{"compound": "bare MgO(100)", "system": "top Mg atom (originally bonded to 5 O) carrying 1 acnac (the surface has 1 H on its O atoms; acnac = 4-iminopent-2-en-2-olate), 1.41 nm² cell", "method": "r2SCAN+rVV10", "Bader charge of the Mg atom [e]": 1.75, "total ligand charge from Bader analysis [e]": -0.90, "Δz(Mg), outward positive [Å]": 0.18, "minimum bond length of the Mg atom to the surface [Å]": 2.04, "Nb(Mg–surface), remaining": 5}